Calculated properties

| Formula | Method | Work of interfacial separation [J/m2] | Shortest nearest-neighbor distance across the interface [Å] | Interface dipole Δ [eV] |
|---|---|---|---|---|
| trigonal Nd2O2Se(01-11)/cubic Si(110) interface, coincidence cell 3 | r2SCAN+rVV10 | 1.49 | 1.70 | -1.53 |